Simulation summary

formula, system, functional, remark, result
a-InGaZnO4 obtained at a quenching rate of 270 K ps⁻¹, "O atom (bonded to 2 In, 1 Ga and 1 Zn; 3.98 Å from the defect) at interstitial H (charge +1; as a hydroxyl; nearest metals Zn at 2.3 Å, Zn at 2.6 Å, In at 2.7 Å, Ga at 2.7 Å and Zn at 2.7 Å)", LAK on r2SCAN geometries, such values missed their lab check; a learned potential made the glass, quadrupole coupling C_Q of ¹⁷O -1.93 MHz
amorphous In-Ga-Zn oxide (In:Ga:Zn = 1:4:1), "O atom (bonded to 1 In and 2 Ga at 1.82 to 2.15 Å), defect-free, quenched sample 3", r2SCAN, such values missed their lab check; a learned potential made the glass, quadrupole coupling C_Q of ¹⁷O 4.70 MHz; field-gradient asymmetry η 0.68
amorphous In-Ga-Zn oxide (In:Ga:Zn = 2:1:3), "O atom (bonded to 1 Ga and 3 Zn; 3.04 Å from the defect) at an O vacancy (charge 0; the missing O was bonded to 2 In, 1 Ga and 1 Zn; nearest metals In at 2.3 Å, In at 2.4 Å, Zn at 2.5 Å, Ga at 3.0 Å and Zn at 3.2 Å)", HSE06 on r2SCAN geometries, such values missed their lab check; a learned potential made the glass, quadrupole coupling C_Q of ¹⁷O -3.48 MHz
a-InGaO (In:Ga = 2:1), "O atom (bonded to 1 In and 2 Ga at 1.89 to 2.12 Å), quenched structure 6, no defects", r2SCAN, such values missed their lab check; a learned potential made the glass, quadrupole coupling C_Q of ¹⁷O 4.72 MHz; field-gradient asymmetry η 0.22
"In-Ga-Zn oxide (amorphous, 1:3:6 metal atomic ratio)", "O atom (bonded to 2 Ga and 2 Zn at 1.86 to 2.16 Å), quenched structure 5, no defects", HSE06 on r2SCAN geometries, such values missed their lab check; a learned potential made the glass, quadrupole coupling C_Q of ¹⁷O 4.46 MHz
a-InZnO (In:Zn = 1:3), "O atom (bonded to 1 In and 3 Zn; to 1 In and 4 Zn without the defect; 3.40 Å from the defect) at an O vacancy with one H 3.7 Å away (charge -1; as H on metal; the missing O was bonded to 4 Zn; the metals nearest to the vacant site are Zn at 1.3 Å, Zn at 1.7 Å, Zn at 1.7 Å, Zn at 2.8 Å and In at 3.3 Å)", HSE06 on r2SCAN geometries, "such values missed their lab check; a learned potential made the glass; it may ionize in a larger cell; metals trap two of the electrons, and in HSE06 such forms are almost never as stable as charge +1; includes a lasting rearrangement of the glass", quadrupole coupling C_Q of ¹⁷O 5.50 MHz
a-InZnO (In:Zn = 2:1), "O atom (bonded to 3 In and 1 Zn at 1.98 to 2.11 Å), quenched structure 7, no defects", HSE06 on r2SCAN geometries, such values missed their lab check; a learned potential made the glass, quadrupole coupling C_Q of ¹⁷O 1.86 MHz
a-InGaO (In:Ga = 1:5), "O atom (bonded to 3 Ga; 2.87 Å from the defect) at an O vacancy (charge +2; the missing O was bonded to 3 Ga; nearest metals Ga at 2.2 Å, Ga at 2.6 Å, Ga at 2.9 Å, Ga at 3.1 Å and Ga at 3.1 Å)", r2SCAN, such values missed their lab check; a learned potential made the glass, quadrupole coupling C_Q of ¹⁷O 4.94 MHz; field-gradient asymmetry η 0.29
"In-Ga-Zn oxide (amorphous, 1:2:1 metal atomic ratio)", "O atom (bonded to 1 In and 2 Ga; 2.97 Å from the defect) at an O vacancy (charge 0; the missing O was bonded to 1 In, 1 Ga and 1 Zn; nearest metals Ga at 1.7 Å, Zn at 1.7 Å, In at 2.9 Å, Ga at 3.1 Å and Ga at 3.2 Å)", HSE06 on r2SCAN geometries, such values missed their lab check; a learned potential made the glass; includes a lasting rearrangement of the glass, quadrupole coupling C_Q of ¹⁷O 6.29 MHz
a-InGaO (In:Ga = 1:2), "O atom (bonded to 3 Ga; to 1 In and 3 Ga without the defect; 2.57 Å from the defect) at interstitial H (charge -1; as H on metal; nearest metals In at 1.8 Å, In at 2.0 Å, Ga at 2.7 Å, Ga at 2.9 Å and Ga at 3.0 Å)", LAK on r2SCAN geometries, such values missed their lab check; a learned potential made the glass; usually not the lowest form at this charge, quadrupole coupling C_Q of ¹⁷O 3.71 MHz
amorphous Ga-Zn oxide (Ga:Zn = 2:1), "O atom (bonded to 2 Ga and 1 Zn; 2.81 Å from the defect) at an O vacancy holding two H (charge 0; as two H on metals; the missing O was bonded to 2 Ga and 2 Zn; nearest metals Zn at 1.7 Å, Ga at 2.0 Å, Ga at 2.2 Å, Zn at 2.4 Å and Zn at 3.5 Å)", LAK on r2SCAN geometries, "such values missed their lab check; a learned potential made the glass; the sign means little, as η is near 1", quadrupole coupling C_Q of ¹⁷O 4.64 MHz
amorphous In-Ga-Zn oxide (In:Ga:Zn = 5:1:6), "O atom (bonded to 1 Ga and 3 Zn; to 1 Ga and 2 Zn without the defect; 3.16 Å from the defect) at interstitial H (charge -1; as H on metal; nearest metals Zn at 1.6 Å, In at 2.6 Å, Zn at 2.7 Å, Ga at 3.1 Å and Zn at 3.1 Å)", r2SCAN, such values missed their lab check; a learned potential made the glass; usually not the lowest form at this charge; includes a lasting rearrangement of the glass, quadrupole coupling C_Q of ¹⁷O 2.99 MHz; field-gradient asymmetry η 0.53